We ran LAK on r2SCAN geometries on an O atom (bonded to 2 Ga and 1 Zn; 2.23 Å from the defect) at interstitial H (charge -1; as a hydroxyl; nearest metals Zn at 2.3 Å, Zn at 2.5 Å, Zn at 2.6 Å, In at 2.7 Å and Ga at 3.3 Å) in amorphous form of InGaZnO4 (remark: such values missed their lab check; a learned potential made the glass; it may ionize in a larger cell; metals trap two of the electrons, and in HSE06 such forms are almost never as stable as charge +1) and found that its ¹⁷O quadrupolar coupling constant C_Q is 4.29 MHz. When the reaction O-[C3H9Si]* + WCl5 → O-WCl4* + [C3H9Si]Cl at a full inhibitor layer of (dimethylamino)trimethylsilane (bound by SiMe3(NMe2) + H* → SiC3H9* + C2H7N; 2.8 per nm²), less one molecule per cell, on amorphous SiO2 surface bearing 4.1 OH groups per nm² (1.45 nm² supercell) is calculated with HSE06-D3(BJ)//r2SCAN+rVV10 (remark: not checked against measurements; an unconfirmed saddle; one patch of a glass that a learned potential made; the slab has a lower form), the energy of the transition state with respect to the separated reactants is 0.82 eV and the activation barrier relative to the adsorbed state is 1.81 eV. We ran r2SCAN+rVV10 on the etch step (*Si)2SiF2 → the surface without it + SiF2(g) (SiF2 leaving; once the site has reacted with 1 HF) on dimer-reconstructed Si(100)-(2×1) surface with each dimer atom capped by one H (1.18 nm² surface cell) (remark: this method missed its lab check on desorption) and found that its reaction energy with the separated products as the final state is 3.56 eV. When the reaction Mo(NMe2)4 → Mo(NMe2)3* + NMe2* (with further changes of bonds; Mo(NMe2)4 = tetrakis(dimethylamido)molybdenum) on wz-CoO(0001) with 5.7 bridging OH nm⁻², as a model of the native oxide on cobalt (1.40 nm² supercell) is calculated with r2SCAN+rVV10 (remark: other bonds change too), the product-state length of the newly formed Mo–O bond is 2.22 Å and the product-state length of the newly formed N–Co bond is 2.08 Å. When the surface reaction CH3NC(CH3)NCH2_ads → CH3NC(CH3)NCH_ads + H_ads on single-crystal Ir(111) is calculated with RPBE//rev-vdW-DF2, the activation energy (Ea) relative to the adsorbed reactant state is 0.80 eV and the transition-state level on the energy profile, with the gas-phase reactant as zero is -0.82 eV. We ran r2SCAN+rVV10 on tris(dimethylamino)silane adsorbed on bare (0001) face of ruthenium (1.01 nm² supercell) and found that its supercell dipole moment change due to adsorption, positive when the positive end points to the vacuum is 1.10 e Å, its Δφ on adsorption is -1.99 eV, its vibrational zero-point term in the adsorption energy is 0.05 eV and its molar entropy of adsorption (harmonic) at 250 °C and 1 bar is -260 J/(mol K). We ran LAK on HfSn2 (space group P6222) (r2SCAN structure) and found that its average Fermi velocity is 7.61 ×10⁵ m/s. We ran transition-state theory on rev-vdW-DF2//r2SCAN+rVV10 on the reaction Cl* + SiMe3(NMe2) → NMe2* + SiMe3Cl (SiMe3(NMe2) = (dimethylamino)trimethylsilane) on chlorinated monoclinic HfO2(-111), with 2.3 terminal Cl and 6.9 bridging Cl per nm² (1.31 nm² cell, gas at 10 Pa) (remark: this method missed its lab check on sticking probabilities; includes the strain of a crowded layer) and found that its log10 of the site-normalised net rate (s⁻¹) at 150 °C, parallel reactions not considered is -32.3, its log10 of the site-normalised net rate (s⁻¹) at 250 °C, parallel reactions not considered is -26.8, its log10 of the site-normalised net rate (s⁻¹) at 350 °C, parallel reactions not considered is -23.0 and its log10 of the site-normalised net rate (s⁻¹) at 450 °C, parallel reactions not considered is -20.3. We ran r2SCAN + SOC + Boltzmann transport with a constant relaxation time on BaGa2H2 (space group P-3m1) (r2SCAN structure) (remark: the same calculation in r2SCAN missed its lab check on Hall coefficients for a constant mean free path; its Fermi surface is small, so slight doping could change this greatly; the mean Hall coefficient's sign depends on the scattering that is assumed) and found that its ordinary RH (B ∥ a, B → 0, 295 K) is -84.3 ×10⁻¹⁰ m³/C, its normal Hall coefficient at 295 K in a weak magnetic field parallel to c (negative for n-type conduction) is 419 ×10⁻¹⁰ m³/C and its ordinary Hall effect (OHE) coefficient averaged over orientations at 295 K (weak field, negative for electrons) is 83.6 ×10⁻¹⁰ m³/C. When a manganese interstitial (Mn_i) in beta-Si3N4 is calculated with r2SCAN with HSE06 band edges (remark: a lower state may be missing; less sure for a partly filled d or f shell; a charge may not be stable; an unsure finite-size correction; the carriers may be the host's own; the host's gap may be too narrow), the (−4/−3) CTL above the VBM is 5.57 eV and the (−4/−3) CTL below the CBM is 0.20 eV. When the reaction MoHCp(CO)* → MoCp(CO)* + H* on Mo(110) is calculated with harmonic transition-state theory on RPBE//rev-vdW-DF2, the 200 °C forward rate constant, log10(k/s⁻¹) is 6.3, the 300 °C forward rate constant, log10(k/s⁻¹) is 7.4 and the 400 °C forward rate constant, log10(k/s⁻¹) is 8.2. We ran DLPNO-CCSD(T)/CBS//B3LYP-D4 plus ωB97M-V/SMD solvation on the aqueous-phase Si–O bond-breaking reaction between HF and SiH3-OH (3 added explicit waters, c(etchant) = 1 mol/L, along the associative path) (remark: this method missed its lab check; the change with temperature is unreliable) and found that its log10(k_Eyring/s⁻¹) per bond at 80 °C with 1 mol/L etchant is 1.8. We ran PBEsol on r2SCAN+rVV10 geometries on a free-standing ZrO2 slab (parent phase: monoclinic P21/c, orientation: (011), cation layers: 8) (5 H2O adsorbed on each surface per 38 Å² cell) (remark: the same calculation in r2SCAN+rVV10 missed its lab check) and found that its E_surf (mean of both faces, relative to the crystal and free H2O at 0 K) is -0.89 J/m2 and its average adsorption energy E_ads per H2O molecule, referenced to the clean slab (negative if favourable) is -1.128 eV.